First-principles data

When a neutral missing titanium atom (next to 2 Au, 4 Nb and 2 Ti) in AuNb<sub>2</sub>Ti<sub>5</sub> (I4/mmm) (32-atom host supercell) is calculated with DFT-r2SCAN, the DOS within ~0.4 eV of E<sub>F</sub> is 1.286 states/eV per atom. When Mn substituting for Fe in BaFe2Al9 (P6/mmm) (25% Mn) is calculated with WC, the DOS within ~0.4 eV of E<sub>F</sub> is 0.571 states/eV per atom, the spin polarization ratio near the Fermi energy is -15.96 %, the net spin magnetisation per cell is 1.984 μ_B and the max. atomic spin moment m<sub>s</sub> is 1.173 μ_B.